Relaxed structures from a DFT study of the reaction O-VOCl2* + NH3 → O-VOCl(NH2)* + HCl (co-reactant's ligand exchange; following O-H* + VOCl3 → O-VOCl2* + HCl; the grafted V is bonded to one O of the surface) on α-cristobalite SiO2(101) with 4.9 single silanols per nm²

They can include metastable forms and reference structures, such as a clean host or a free molecule. Learned potentials proposed many of the starting structures, and made any amorphous part.

A slab (ClH17NO65Si32V), relaxed in r2SCAN+rVV10 with the first 40 atoms held:
117
Lattice="12.8567 0 0 -2.0524 12.6918 0 0 0 25" pbc="T T F"
H 7.08 2.814 6
H 3.353 5.987 6
H -0.375 9.16 6
H 8.755 12.333 6
H 1.73 0.184 6.474
H 10.859 3.357 6.474
H 7.132 6.53 6.474
H 3.405 9.703 6.474
O 5.86 1.102 7.332
O 2.133 4.275 7.332
O 11.262 7.448 7.332
O 7.535 10.621 7.332
Si 6.589 2.542 7.355
Si 2.862 5.715 7.355
Si -0.866 8.888 7.355
Si 8.264 12.061 7.355
Si 2.254 0.294 7.843
O 9.266 0.518 7.774
Si 11.383 3.467 7.843
O 5.539 3.691 7.774
Si 7.656 6.64 7.843
O 1.812 6.864 7.774
Si 3.929 9.813 7.843
O 10.942 10.037 7.774
O 0 2.816 7.898
O 9.129 5.989 7.898
O 5.402 9.162 7.898
O 1.675 12.335 7.898
Si 5.232 0.017 8.345
O 2.383 1.84 8.29
Si 1.505 3.19 8.345
O 11.512 5.013 8.29
Si 10.634 6.363 8.345
O 7.785 8.186 8.29
Si 6.907 9.536 8.345
O 4.058 11.358 8.29
O 7.806 2.577 8.414
O 4.078 5.75 8.414
O 0.351 8.923 8.414
O 9.48 12.096 8.414
Si 10.778 11.238 8.849
Si 9.108 1.721 8.851
O 10.409 2.677 8.863
Si 5.377 4.892 8.855
O 6.679 5.847 8.864
Si 1.646 8.065 8.85
O 2.954 9.015 8.866
O -0.774 12.19 8.865
O 5.258 0.63 9.837
O 1.542 3.835 9.821
O 10.668 7.013 9.818
O 6.923 10.153 9.839
O 1.413 7.497 10.344
O 10.558 10.664 10.341
O 8.937 1.158 10.355
O 5.187 4.319 10.354
O 0.144 2.123 11.225
O 9.215 5.332 11.203
Si 4.621 0.379 11.296
Si 0.891 3.559 11.265
Si 10.003 6.745 11.257
O 5.501 8.509 11.306
Si 6.297 9.92 11.307
O 1.785 11.655 11.296
O 3.601 1.586 11.633
O -0.155 4.737 11.615
O 8.982 7.942 11.611
O 5.297 11.141 11.652
Si 9.444 1.377 11.879
Si 5.676 4.517 11.888
Si 1.918 7.653 11.871
Si 11.088 10.841 11.86
O 3.39 7.011 12.026
O -0.301 10.193 12.01
O 10.913 0.756 12.111
O 7.156 3.914 12.106
O 9.554 2.942 12.262
O 5.774 6.078 12.287
O 2.056 9.203 12.316
O -1.628 12.399 12.263
O 5.794 0.412 12.409
Si 12.466 1.096 12.366
O 2.055 3.591 12.388
Si 8.697 4.306 12.353
O 11.164 6.743 12.381
Si 4.909 7.439 12.367
O 7.473 9.928 12.416
Si 1.221 10.587 12.378
O 8.397 0.608 12.837
Si 3.369 2.724 12.761
O 4.645 3.714 12.842
Si -0.386 5.867 12.753
O 0.895 6.853 12.837
Si 8.795 9.062 12.768
O 10.06 10.066 12.835
Si 5.09 12.289 12.775
O -0.17 1.784 13.827
O 8.894 5.026 13.805
O 5.054 8.132 13.83
O 1.368 11.282 13.84
H 0.73 1.733 14.178
O 3.007 2.029 14.188
H 9.786 4.983 14.175
O -0.744 5.16 14.174
H 8.606 7.38 14.224
O 8.576 8.344 14.21
O 4.892 11.611 14.227
H -0.377 4.285 14.341
H 3.453 1.205 14.409
H 4.371 7.986 14.494
H 1.728 10.744 14.556
H 6.8 9.148 15.203
V 4.978 10.758 15.766
N 6.479 9.784 15.932
Cl 3.161 9.49 16.016
H 7.168 9.911 16.66
O 5.039 11.76 16.963

A slab (ClH17NO65Si32V), relaxed in r2SCAN+rVV10 with the first 40 atoms held:
117
Lattice="12.8567 0 0 -2.0524 12.6918 0 0 0 25" pbc="T T F"
H 7.08 2.814 6
H 3.353 5.987 6
H -0.375 9.16 6
H 8.755 12.333 6
H 1.73 0.184 6.474
H 10.859 3.357 6.474
H 7.132 6.53 6.474
H 3.405 9.703 6.474
O 5.86 1.102 7.332
O 2.133 4.275 7.332
O 11.262 7.448 7.332
O 7.535 10.621 7.332
Si 6.589 2.542 7.355
Si 2.862 5.715 7.355
Si -0.866 8.888 7.355
Si 8.264 12.061 7.355
Si 2.254 0.295 7.843
O 9.267 0.518 7.774
Si 11.383 3.467 7.843
O 5.539 3.691 7.774
Si 7.656 6.64 7.843
O 1.812 6.864 7.774
Si 3.929 9.813 7.843
O 10.941 10.037 7.774
O 0 2.816 7.898
O 9.129 5.989 7.898
O 5.402 9.162 7.898
O 1.675 12.335 7.898
Si 5.232 0.017 8.345
O 2.383 1.84 8.29
Si 1.505 3.19 8.345
O 11.512 5.013 8.29
Si 10.634 6.363 8.345
O 7.785 8.186 8.29
Si 6.907 9.536 8.345
O 4.058 11.358 8.29
O 7.806 2.577 8.414
O 4.078 5.75 8.414
O 0.351 8.923 8.414
O 9.481 12.096 8.414
Si 9.109 1.723 8.849
Si 10.779 11.239 8.847
O 10.409 2.679 8.862
Si 5.377 4.892 8.857
O 6.679 5.848 8.863
Si 1.643 8.063 8.85
O 2.953 9.013 8.867
O -0.773 12.19 8.865
O 5.265 0.625 9.841
O 1.545 3.838 9.819
O 10.675 7.018 9.815
O 6.917 10.124 9.853
O 1.377 7.494 10.335
O 10.559 10.667 10.34
O 8.948 1.159 10.352
O 5.197 4.321 10.358
O 0.15 2.117 11.214
O 9.206 5.346 11.194
Si 4.633 0.37 11.302
Si 0.895 3.554 11.262
Si 10.009 6.75 11.251
Si 6.298 9.915 11.328
O 1.807 11.64 11.296
O 5.49 8.52 11.396
O 3.605 1.569 11.639
O -0.159 4.724 11.612
O 8.994 7.954 11.604
O 5.318 11.155 11.659
Si 9.456 1.395 11.873
Si 5.679 4.52 11.895
O 3.385 6.969 11.927
Si 1.918 7.626 11.853
Si -1.755 10.847 11.854
O -0.291 10.19 11.998
O 10.919 0.762 12.117
O 7.162 3.92 12.114
O 9.573 2.962 12.244
Si 8.703 4.318 12.348
O 5.77 6.076 12.306
O 2.058 9.175 12.305
O -1.618 12.403 12.263
O 5.798 0.401 12.425
Si 12.474 1.1 12.365
O 2.059 3.582 12.383
O 11.167 6.739 12.378
Si 4.862 7.414 12.408
O 7.482 9.933 12.439
Si 1.237 10.563 12.363
Si -0.386 5.856 12.749
O 8.397 0.646 12.829
Si 3.373 2.717 12.76
O 4.652 3.699 12.84
O 0.9 6.833 12.833
Si 8.817 9.071 12.759
O 10.075 10.076 12.834
Si 5.11 12.303 12.781
O -0.154 1.798 13.82
O 8.916 5.039 13.798
O 1.39 11.27 13.823
O 4.73 7.953 13.917
H 0.749 1.755 14.165
O 3.002 2.027 14.189
H 9.813 4.986 14.158
O -0.756 5.147 14.167
H 8.661 7.383 14.223
O 8.611 8.347 14.205
O 4.978 11.623 14.243
H -0.401 4.266 14.328
H 3.457 1.209 14.417
H 5.356 8.54 14.369
H 1.594 10.713 14.577
H 7.223 9.209 15.311
N 6.359 9.482 15.786
V 5.682 11.177 15.805
Cl 7.245 12.577 16.32
H 6.087 8.803 16.486
O 4.56 11.141 16.897
